formula; symmetry; case; method; remark; result
hydrogenated amorphous carbon (a-C:H) with 36% H (modelled as C96H54); -; one He atom, at one cell's bottleneck, in a ring of 23 C atoms, centred 1.66 Å from the nearest atom of the undisturbed glass, closest contact He to H 1.74 Å; PBE0-D3(BJ) on r2SCAN+rVV10 geometries; "not checked against measurements; the glass is a bond-switching model"; "activation energy for permeation, from the gas phase to the top of the easiest path through the glass 0.45 eV; diffusion barrier (highest point on the lowest-barrier path through the glass, relative to the lowest-energy site) 0.45 eV"
the gas-phase reaction Al(CH3CH(CH2)CH3)2(iPr-amd) → Al(CH3CH(CH2)CH3)2 + iPr-amd; -; iPr-amd: N,N'-diisopropylacetamidinate; a collision-limit estimate on PBE0-D3(BJ) with Lindemann falloff; not checked against measurements; log10 of the upper-bound rate coefficient in s⁻¹ (300 °C, 100 Pa N2 buffer gas) -23.6
Ru(0001)-(2×2) with 0.25 ML of O in hcp sites; -; "surface Ru atom (bonded to H and 9 Ru; 1.2 Å below the adsorbate-free surface's top heavy atom; one of 2 alike) beside reacted SiH3Cl (split into ClHSi (on O and Ru) and 2 × H (on Ru)), coverage 0.99 × 10¹⁴ cm⁻²"; r2SCAN+rVV10; other products may be lower; "length of the Ru–H bond 1.91 angstrom; shortest Ru-Ru bond distance 2.54 angstrom; max. Ru-Ru bond distance 2.74 angstrom"
aluminum nitride (AlN); -; nitrogen vacancy complexed with an arsenic-for-nitrogen substitution (V_N–As_N), in the lowest-energy configuration along its migration path; DD-r2SCAN; "a rival form or path lies close; not checked against measurements"; "lowest principal elastic dipole moment at charge +1 and EF = Ev (positive sign: defect expands the lattice) 19.4 eV; median eigenvalue of Pij for q = +1 and EF = Ev (positive = lattice expansion) 19.9 eV; largest elastic dipole eigenvalue at charge +1, Fermi energy at the valence-band maximum (positive if the lattice expands) 25.4 eV"
H_i near the interfaces of HfO2 with a SiO2 interlayer on Si(110); -; 5.2 Å into the amorphous HfO2 from interface 3, the second interface of SiO2 with HfO2, bonded to 1 O at charge +1, bonded to 2 Hf at charge -1; HSE06 hybrid DFT; "one site in one model; its depth differs with its charge; this method missed its lab check; includes rebonding"; ΔQ (+1/-1) 27.5 amu^½ Å
amorphous In-Ga-Zn-O (In:Ga:Zn = 10:1:1); -; O atom (bonded to 4 In at 2.17 to 2.30 Å), non-defective cell, melt-quench realization 2; r2SCAN meta-GGA; "such values missed their lab check; a learned potential made the glass"; "NQCC C_Q for ¹⁷O 3.23 MHz; asymmetry parameter η of the electric field gradient tensor 0.21"
a shorted capacitor of tetragonal (P4mm) BaTiO3 (001) between TiN(001) electrodes; -; 16 cation planes thick, ending in TiO2 below and BaO above, rock-salt TiN strained to fit the film, abrupt single-domain model, polarized away from the top interface; PBEsol on r2SCAN+rVV10 geometries; "not checked against measurements; the electrode is strained by up to 6.1%; carriers spilled into the film in r2SCAN+rVV10, so barriers and fields reflect a pinned band edge, not the interface; rough, as the potential in the film isn't linear"; E⊥ in the film (normal to the film plane, negative if opposing P) 1.4 MV/cm
OH-terminated amorphous SiO2 (4.1 OH nm⁻²); -; "bis(ethylcyclopentadienyl)ruthenium adsorbed on a full inhibitor layer of butyl(dimethylamino)dimethylsilane (bound by SiMe2(nBu)(NMe2) + H* → SiC6H15* + C2H7N; 2.1 per nm²), less one molecule per cell,, simulation cell cross-section 1.45 nm²"; transition-state theory on HSE06-D3(BJ)//r2SCAN+rVV10; "not checked against measurements; one patch of a glass that a learned potential made; the slab has a lower form; with estimated vibrations"; "Arrhenius E_des for intact molecular desorption at 250 °C 1.05 eV; base-10 logarithm of the rate constant for desorption of the intact molecule in s⁻¹ at 150 °C 5.7; base-10 logarithm of the rate constant for desorption of the intact molecule in s⁻¹ at 250 °C 8.1; base-10 logarithm of the rate constant for desorption of the intact molecule in s⁻¹ at 350 °C 9.7"
the gas-phase dissociation Te(NMe2)2⁻ → Te(NMe2)⁻ + NMe2; -; -; ωB97M-V//ωB97X-D3(BJ); not checked against measurements; ΔE of dissociation at 0 K 0.51 eV
InGaZnO4; P2/m; Mg on Zn's site next to interstitial F, Ga and Zn ordered in rows, charge 0, spin 1/2, about C1 symmetry, nucleus: Ga with 4 O at 1.81 to 1.86 Å, 1.81 Å from the atom with the most spin; HSE06 hybrid DFT; "a lower, rearranged state exists; the isotropic part lacks core polarization"; "gallium-69 contact hyperfine constant -81.1 MHz; anisotropic part (A∥ − a_iso)/2 of the ⁶⁹Ga hyperfine interaction 0.48 MHz"
fcc-Rh(111)/hcp-Ti(0001)/fcc-Rh(111) with a 4-atomic-layer Ti film; -; bottom-to-top order, 16:13:16 commensurate interface supercell (surface cells per layer), max. strain 1%, layer-to-layer twist of close-packed rows 14°, then 14°, top and bottom electrodes aligned; PBEsol + Landauer transport; "the same calculation in r2SCAN missed its lab check on sharp joins of pure metals; an idealized interface"; "AR 2.12 fΩ m²; mean electron reflectance 82.5 %; Landauer conductance per unit area 0.3888 ×10¹⁵ S/m²"
bare Rh(111) surface; -; "C atom (in C2H5Zn; bonded to 2 H, C and Zn) of the adsorbed product of the step ZnEt2 → ZnEt* + Et*, coverage 1.01 × 10¹⁴ cm⁻²"; r2SCAN ΔSCF on r2SCAN+rVV10 geometries; "its lab check passed, but had no case like this; the product may have lower forms"; C 1s binding energy (referenced to the Fermi level, calibrated to one measured line) 282.90 eV